Calculated properties

KNiPS<sub>4</sub> (space group P4<sub>2</sub>/mnm), neutral V<sub>P</sub> defect, 28-atom host supercell / r2SCAN / net spin moment of the cell: 0.999 μB / largest spin moment on one atom: 0.438 μB
KLiMnO<sub>2</sub> (space group C2/m), Fe<sub>Mn</sub> defect, 1 of 6 replaced / LDA / substitution energy: 0.42 eV
Cd3Hg2STe4 (space group Cm) / B3LYP / computed band gap: 0.96 eV
WC-type tantalum(III) nitride, neutral V<sub>Ta</sub> defect, 36-atom host supercell / PBE / density of states within about 0.4 eV of the Fermi level: 0.197 states/eV per atom
ordered Ta<sub>0.5</sub>Nb<sub>0.5</sub>N (space group C2) / PET-OMat-S (machine-learned potential) / shear modulus (Hill average): 215.0 GPa / Young's modulus (Hill average): 530.5 GPa / highest zone-centre vibration of the computed cell: 572.4 cm⁻¹ / Poisson's ratio (Hill average): 0.234 / longitudinal speed of sound in a polycrystal: 7.379 km/s / transverse speed of sound in a polycrystal: 4.351 km/s
IrCoCuAl<sub>3</sub> (space group P4mm), Cd<sub>Al</sub> defect (next to 4 Cu and 4 Ir), 1 of 12 replaced / WC / density of states within about 0.4 eV of the Fermi level: 0.312 states/eV per atom / spin polarisation near the Fermi level: 1.41 % / net spin moment of the cell: 1.247 μB / largest spin moment on one atom: 0.370 μB
HfZrO4 (space group I41/a), (110) surface, 7.1 Å film / PBEsol / ionization energy: 5.85 eV
W2TiVS5Te3 (space group Cm) / r2SCAN+D3(BJ) / mean distance from V to its 4 nearest neighbours: 2.359 Å / mean distance from Ti to its 4 nearest neighbours: 2.407 Å
CoPdSi<sub>2</sub> (space group P2<sub>1</sub>) / PET-OMat-S (machine-learned potential) (remark: without LO-TO splitting) / highest zone-center phonon frequency: 353 cm-1
TiTaW2Mo4 (space group R-3m), Hf substituting for Ti, 1 in 4 / LDA / substitution energy: 0.35 eV
ordered AlSe<sub>0.5</sub>S<sub>0.5</sub>, neutral V<sub>Al</sub> defect (next to 1 Al and 3 Se) in a sheet, 36-atom host supercell / HSE06 (remark: doubtful) / ionization energy: 5.87 eV
hcp elemental cadmium, Mg<sub>Cd</sub> defect, doped at 1 in 36, biaxially strained by +2% in the (0001) plane / PBEsol (remark: doubtful) / density of states within about 0.4 eV of the Fermi level: 0.330 states/eV per atom
Hf<sub>2</sub>Sn<sub>2</sub>S<sub>5</sub>Se<sub>2</sub>Te (space group P1) / PBE / mean distance from Hf to its 6 nearest neighbours: 2.665 Å
Sr4HfZrO8 (space group P2/m) / PBE / hole mass (harmonic mean over directions): 1.374 m_e / energy of mixing from Sr2HfO4 and Sr2ZrO4 in the Pbam structure: 0.256 meV/atom
SrPbCl<sub>4</sub>, thin (11-20)-oriented layer, approx. thickness: 8 Å, orientation: {110} (parent cubic basis), substitution: Ca for outermost Pb / r2SCAN / ionization energy: 6.40 eV
Sn<sub>3</sub>S<sub>2</sub>Se<sub>4</sub> (space group Cm), 2D form, 2 layers thick / PBE+D3(BJ) / computed band gap: 0.70 eV